Simulation summary

Task: estimate the rev-vdW-DF2 result for an ordered monolayer of the thiol C11H22S (R-SH → RS* + H*, R = undec-10-enyl, H* on a surface anion) on bare α-Al2O3(0001) (5.11 molecules per nm², 1 per cell) (remark: this kind of calculation missed its lab check; such tilts were far too large).
Answer: tilt of the tails from the surface normal 26 degrees

Task: estimate the HSE06 + one-dimensional multiphonon theory result for an In vacancy in CuAu-I ordered In₀.₅Ga₀.₅As (net spin 1 μB at charge 0 and 2 μB at charge -1) (remark: a lower electronic state was found; near or past the s-wave limit, so it only shows fast capture; such values missed their lab check badly, and real capture can be far faster).
Answer: direct multiphonon capture cross-section at 300 K (hole capture at charge -1) 1e-12 cm², direct multiphonon capture cross-section at 150 K (hole capture at charge -1) 7.3e-13 cm², direct multiphonon capture cross-section at 450 K (hole capture at charge -1) 9.2e-13 cm², direct multiphonon capture coefficient at 300 K (hole capture at charge -1) 1.8e-05 cm³/s and activation energy of the capture cross-section near 300 K (hole capture at charge -1) 0.00 eV

Task: estimate the LAK on r²SCAN geometries result for an O atom (bonded to 2 Ga and 1 Zn; 3.62 Å from the defect) at interstitial H (charge +1; as a hydroxyl; nearest metals Ga at 2.3 Å, Zn at 2.5 Å, Zn at 2.9 Å, In at 3.0 Å and In at 3.1 Å) in non-crystalline In–Ga–Zn oxide with [In]:[Ga]:[Zn] = 2:2:1 (remark: such values missed their lab check; a learned potential made the glass).
Answer: quadrupole coupling C_Q of ¹⁷O 5.16 MHz

Task: estimate the LAK ΔSCF on r²SCAN geometries result for an O atom (bonded to 1 Al at 1.87 Å, 2 Hf at 2.08 to 2.56 Å and 1 Ti at 2.08 Å; bonded to the added Al; 2.0 Å into the monoclinic HfO2(010) from the electrode's outer plane) at Al on N's site (2.4 Å into the monoclinic HfO2(010) from the electrode's outer plane) in a stack of monoclinic HfO₂(010) sandwiched between TiN(001) electrodes with an excess of 3.7 O atoms/nm² (remark: atoms' shifts narrowly missed their lab check; one small model of the interface; includes a wider rearrangement of the stack; atoms move off their sites).
Answer: core-level O 1s binding-energy shift (relative to the same atom without the defect) 0.86 eV